rev-vdW-DF2 gives the band of the symmetric N-H stretch of weakly hydrogen-bonded NH2 bonded to Hf and Si (one mode per cell) at the reacting site after the step N-H* + HfBr4 → N-HfBr3* + HBr on NH2/NH-terminated β-Si3N4(0001) (6.0 NH2 nm⁻², 6.0 NH nm⁻²) (supercell cross-section 1.5 nm²) (remark: the product may have lower forms) an average length of the bonds undergoing the stretching vibration of 1.026 angstrom. r²SCAN + T-matrix and Boltzmann transport predicts that B substituting for In in wurtzite InN (space group P63mc, #186) (1×10²⁰ defects per cm³ in the +1 charge state, 1 unpaired spin each, B displaced from the lattice site, without phonon-carrier scattering) (remark: this method missed its lab check on dopants that give free carriers; the defect's scattering is probably a little low; leaves out scattering by the defect's spin or reorientation) has a mode-averaged phonon-defect scattering rate at ν = 0.5 THz of 0.052 ns⁻¹, a mode-averaged phonon-defect scattering rate at ν = 1 THz of 0.81 ns⁻¹, a mode-averaged phonon-defect scattering rate at ν = 1.5 THz of 4.4 ns⁻¹, a mode-averaged phonon-defect scattering rate at ν = 2 THz of 18 ns⁻¹, a mode-averaged phonon-defect scattering rate at ν = 3 THz of 67 ns⁻¹ and a mode-averaged phonon-defect scattering rate at ν = 4 THz of 77 ns⁻¹. ωB97M-V//ωB97X-D3(BJ) gives the gas-phase fragmentation [Cr(CO)5(OH2)]⁻ (weakly associated fragments) → [Cr(CO)4(OH2)]⁻ + CO (remark: not checked against measurements) a ΔE of dissociation at 0 K of 1.74 eV. r²SCAN+rVV10 predicts that antipolar orthorhombic (Pbca) HfO2 with Mg on 6.25% of the cation sites and Mo on 6.25% of the cation sites (stress-free, one quasi-random Hf28Mg2Mo2O64 cell) has an effective coordination number of oxygen of 3.3 and a mean bond distance of O to its bonded neighbours of 2.111 angstrom. rev-vdW-DF2//r²SCAN+rVV10 gives the removal of one surface atom as SrCl2(g) on initially clean TiO2-ended tetragonal SrTiO3(001) slab in which 5.0 O nm⁻² have each been replaced by 2 Cl (1.21 nm^2 surface supercell) (remark: not checked against measurements; a rebuilt layer, which a real surface needn't reach; an upper bound) a removal energy at the easiest site found, with any ligands taken from the surface of 4.95 eV. DFT-HSE06 predicts that Sb substituting for Zn in zincblende ZnTe (spin-polarized, total moment 1 μB at charge state 0 and 0 μB at charge state -1) (remark: one vibration describes it poorly; such barriers missed their lab check, and real ones can be far lower) has a classical thermal barrier for electron capture from the 1D configuration-coordinate model, starting charge state 0 of 0.15 eV, a Marcus barrier for conduction-band electron capture by the 0 charge state of 0.00 eV and a ΔEb for h⁺ capture (Marcus), initial charge state -1 of 0.47 eV. rev-vdW-DF2 + harmonic transition-state theory gives outward migration of hydrogen at Rh(100) (most weakly held atom of an adsorbed H layer, 10.4 atoms per nm² (6 per cell), remainder left on the surface, deeper minimum (2.15–4.3 Å) to shallower minimum (≤ 2.15 Å), both lowest-energy sites, tunneling ignored) (remark: not checked against measurements; the saddle leads to a state with another adatom moved) a rate constant at 200 °C expressed as log₁₀(k/s⁻¹) of 7.2, a rate constant at 300 °C expressed as log₁₀(k/s⁻¹) of 8.1 and a rate constant at 400 °C expressed as log₁₀(k/s⁻¹) of 8.8. RPBE//rev-vdW-DF2 predicts that the dissociation of adsorbed H2O2 into 2 adsorbed OH on Ir(111) at a Cp precoverage of 1.9 nm⁻² (cell cross-section 1.61 nm^2) (remark: the layer has a lower arrangement that the search missed; any barrier to entering the layer is left out; the top lies below the separated reactants or products) has an ETS relative to the gas-phase reactant of 0.03 eV. rev-vdW-DF2 predicts that the band of the Si-O stretch of OH bonded to La and Si (mixed with the Si-O stretch of OH bonded to Si; one mode per cell) at the reacting site before the step La-O-H* + HfCl4 → La-O-HfCl3* + HCl (earlier: LaCp3 binds at O-H and loses Cp as CpH, then H2O replaces the grafted group's Cp with OH, releasing CpH (twice)) on α-cristobalite SiO2(101) slab bearing 4.9 single silanols (≡Si-OH) per square nanometer of surface (supercell cross-section 1.6 nm²) (remark: not checked against measurements; other bonds also changed, which the equation doesn't show) has an integrated IR absorption intensity per cell, polarised along the surface normal of 7.7 km/mol. DFT-r2SCAN predicts that a freestanding 1.24-nm-thick (111)-oriented thin film of NiSi2 (space group Fm-3m, #225) (12 atomic layers thick, terminated on each side by Si 0.78 Å above the next Ni plane before relaxation, ordered top-side N adsorption at 8×10¹⁴ atoms/cm², [1-21] transport at 300 K) (remark: not checked against measurements; the adsorbed layer is unstable against desorbing as molecules) has a ballistic conductance per unit width G/W of 6.85 G₀/nm, a conductance per unit cross-section in the ballistic limit of 0.427 ×10¹⁵ S/m², a ballistic conductance per unit area relative to bulk of 0.747, a conductivity relative to bulk at the same constant relaxation time of 0.576 and a ballistic conductance ratio G/G_clean (same crystallographic direction) of 0.852. r²SCAN+rVV10 gives HBr on F-passivated α-Al2O3(1-102) with 8.2 terminal and 8.2 bridging F per nm² (0.82 intact molecules per nm²) (remark: the surface is metastable, as it has a lower form) a total Bader charge summed over the adsorbate atoms, net of nuclear charge of 0.03 e and a vacuum level shift ΔE_vac due to adsorption of -0.10 eV. r²SCAN+rVV10 gives the band of the C-C stretch of C bonded to three C and Mo (mixed with the bend of CH bonded to two C and three Mo; one mode per cell) at the reacting site after the step Pt(MeCp)Me3 → Pt(MeCp)Me2* + Me* on bare Mo(110) (1.1 nm² cell) (remark: such values missed their lab check in r2SCAN+rVV10; other bonds also changed, which the equation doesn't show; the product may have lower forms) a harmonic frequency ω of 824 cm-1. LC-ωPBE-D3(BJ)/SMD//B3LYP-D4 gives OH⁻-mediated Si–Ge bond scission in the SiGe model cluster Si(OH)3-Ge(SiH3)3 in water (1 M etchant, 3 more waters treated explicitly, associative channel) (remark: this method missed its lab check; the change with temperature is unreliable; ωB97M-V's barriers for Ge and SiGe are far above those from measured etch rates) a log10 of the Eyring rate constant per bond (s⁻¹) at 80 °C and 1 M etchant of 4.1. r²SCAN+rVV10//rev-vdW-DF2 predicts that the reaction Al(N(CH3)2)2(Cp)* → Al(N(CH3)2)2* + (Cp)* on Al/Ir-terminated IrAl(110) (remark: the same calculation in rev-vdW-DF2 missed its lab check; an adsorbate's ring lies on the surface, and has nearly left its metal; the barrier may be too low, as DFT didn't follow the whole path) has an activation energy from the adsorbed reactant of 0.60 eV. PBE0-D3(BJ)//ωB97X-D3(BJ) gives the gas-phase protolysis Al(CH3)I2 + HI → AlI3 + CH4 (remark: the same calculation in ωB97M-V missed its lab check on activation energies) an enthalpy barrier at 298 K with respect to the free reactants on the singlet potential energy surface of 4.3 kJ/mol. DD-RSH-CAM gives Ir on Sc's site in ScAl7N8 (space group Cm) (an ordered alloy) (remark: spin-orbit coupling matters here, and is left out; less sure for a partly filled d or f shell) a trap level Et − Ev (+2/+1) of 2.31 eV, a trap depth Ec − Et (+2/+1) of 3.69 eV, a trap level Et − Ev (+1/0) of 3.00 eV, a donor ionization energy (+1/0) of 3.00 eV, an acceptor ionization energy (0/-1) of 3.70 eV and a trap depth Ec − Et (0/-1) of 2.31 eV. DFT-r2SCAN predicts that an O atom (bonded to 3 In and 1 Zn at 2.07 to 2.22 Å) in amorphous In-Ga-Zn-O (In:Ga:Zn = 2:1:2) (pristine, quenched model 7) (remark: such values missed their lab check; a learned potential made the glass) has a ¹⁷O quadrupolar coupling constant C_Q of -1.87 MHz and an asymmetry parameter η of the electric field gradient tensor of 0.48. HSE06 on r²SCAN geometries predicts that a Zn atom (bonded to 4 O at 1.95 to 2.06 Å) in amorphous oxide of Ga and Zn in the atomic ratio 1:1 (pristine, quenched model 6) (remark: such values missed their lab check; a learned potential made the glass) has a zinc-67 quadrupolar coupling C_Q of 7.4 MHz. DFT-r2SCAN gives Cr on Mg's site in MgZn3Se4 (space group P-43m) (an ordered alloy) a number of unpaired electrons per defect of charge +2 of 2, a number of unpaired electrons per defect of charge +1 of 3, a number of unpaired electrons per defect of charge 0 of 4, a number of unpaired electrons per defect of charge -1 of 5, a local magnetic moment on the Cr atom in charge state +2, within its PAW sphere of 2.39 μ_B and a local magnetic moment on the Cr atom in charge state +1, within its PAW sphere of 2.88 μ_B. r²SCAN on HSE06 geometries gives Mg on Si's site next to N on C's site in 4H-SiC (space group P63mc) (4H polytype, charge 0, spin 1/2, on the hexagonal site of C and the quasi-cubic site of Si, about C1 symmetry, nucleus: Si with 4 C at 1.85 to 1.88 Å, 1.85 Å from the atom with the most spin, mean of 2 alike) (remark: the isotropic part lacks core polarization) a ²⁹Si Fermi contact term of 24.9 MHz and an anisotropic ²⁹Si hyperfine constant b (A∥ = a + 2b) of -0.66 MHz. HSE06-D3(BJ)//r²SCAN+rVV10 gives the reaction BaH* + F* → Ba vacancy + BaHF(g) at a top Ba atom (originally bonded to 7 F) on BaF2(111) (1.48 nm² cell) (remark: not checked against measurements) a desorption energy (E_des) of the etch product of 5.80 eV. RPBE on r²SCAN geometries gives vacancy-mediated migration of Hf in Ag (space group Fm-3m, #225) (substitutional on the Ag site, paired with V_Ag) (remark: not checked against measurements) an Em (3D) of 0.94 eV, an energy of the highest solute–vacancy exchange transition state above the lowest-energy solute–vacancy pair of 0.94 eV and an impurity–vacancy binding energy (positive if attractive) of 0.03 eV. PBEsol on r²SCAN geometries predicts that Rh_i in amorphous Hf2Si2O5N2 (charge state +2, EF at midgap, averaged over the lowest-energy site of each cell) (remark: not checked against measurements; a learned potential made the glass) has a solution energy with respect to elemental bulk Rh of 3.08 eV and a solution energy relative to an isolated Rh atom of -3.60 eV. HSE06 + transition-state theory with a kT/h prefactor predicts that a near-interface Ga dangling bond with three As back-bonds at Al2O3/In0.5Ga0.5As(110) (1.2 Å into the In0.5Ga0.5As from interface 1, the upper (110) face of In0.5Ga0.5As against Al2O3, total charge -1, reaction: Ga-H + H in a bond of the channel → bare Ga + H2) (remark: one path at one site in one model; the atom ends bonded to another, not bare; the bonds that change differ from those named; not checked against measurements) has a log10 of the backward rate constant in s⁻¹, including ZPE correction, at 125 °C of 1.4 and a log10 of the backward rate constant in s⁻¹, including ZPE correction, at 400 °C of 6.4.